Calculated properties

Pt₃Cu₄(001) surface in C2/m (slab thickness = 12.2 Å) was studied in r²SCAN, where its electronic density of states near the Fermi level (within about 0.2 eV) equals 0.493 states/eV per atom.